First-principles data

r2SCAN gives Zn2InTaN4 in Pmn21 (remark: signs depend on the cell's orientation) a SHG coefficient d33 of 14.1 pm/V, a SHG coefficient d31 of -9.53 pm/V and a SHG coefficient d32 of -8.01 pm/V.

HSE06+SOC predicts that holes in the valence band of monoclinic SrCl₂·2H₂O in C2/c, no. 15 has a S (900 K, doping 1e+18 cm⁻³) of 772 μV K⁻¹, a S (900 K, doping 1e+19 cm⁻³) of 573 μV K⁻¹, a S (900 K, doping 1e+20 cm⁻³) of 376 μV K⁻¹ and a S (900 K, doping 1e+21 cm⁻³) of 181 μV K⁻¹.

r2SCAN gives Sc2SiS in R-3m (at 300 K) (remark: metallic, and in good metals electrons carry most of the heat; the lattice part leaves out scattering by electrons, so may be too high) an intragrain lattice thermal conductivity along a for a grain size of 100 nm of 12 W/m·K, a κL along b in a single 100 nm grain of 12 W/m·K and a κL ∥ c (within one 100 nm grain) of 11 W/m·K.

r²SCAN+rVV10 predicts that orthorhombic SnInAgSe₄ in Imma, no. 74 (remark: may be too low, without LO-TO splitting) has a max. phonon frequency of 232 cm-1.